First-principles data

formula, case, method, remark, E(products) − E(reactants) per pair of charges put on the faces when the bare slab takes up H₂O [eV]
vacuum-separated Hf₀.₅Zr₀.₅O₂ (101) slab containing 8 cation planes and constructed from the non-centrosymmetric orthorhombic structure (space group Pca2_1), "c polar axis, Hf and Zr ordered in alternate planes, -1.5% biaxial in-plane strain, 1 pairs of OH⁻ (positive face) and H⁺ (negative face) per 36 Å² cell", one-shot HSE06 on r2SCAN+rVV10 orbitals and geometries, not checked against measurements; the bare film is only metastable, -3.203